Simulation summary

| Crystal | Symmetry | System | Theory | Remark | Ionization potential [eV] |
|---|---|---|---|---|---|
| Hf2TiSe6 | P-31m | sheet, 2 layers | optB86b-vdW | - | 5.48 |
| Sr2NF | Fd-3m | (001) surface, 7.9 Å film | DFT-PBEsol | - | 2.52 |
| SnSiO4 | Cmmm | (010) surface, 12.9 Å film | PBEsol+D3(BJ) | - | 7.29 |
| Ga2SSe2(0 1 0) slab | Cm | 11.3 Å film | rSCAN | - | 6.27 |
| NaO2 | Pa-3 | (001) surface, 10.9 Å film | MGGAC | - | 4.52 |
| La2AuP2O | C2/m | (110) surface, 8.0 Å film | HSEsol+SOC | - | 3.24 |
| ordered W0.5Mo0.5Te2 | Cmm2 | 2D sheet, 2 layers | rev-vdW-DF2 | - | 4.83 |
| SrGeF6(11-20) slab | R-3m | 3.6 Å film | optB88-vdW | - | 9.04 |
| Al2B4N5P | R3 | 2D sheet, 1 layer | DFT (LDA) | doubtful | 5.66 |
| HgPb2F6(1 1 0) slab | Immm | 10.0 Å film | HISS+SOC | - | 8.23 |
| TiZrHf2Se8 | P2/m | 2D sheet, 2 layers | r²SCAN+D3(BJ) | - | 5.74 |
| SnLaSe(1 0 0) slab | P4/nmm | 8.4 Å film | HSE12 | - | 4.21 |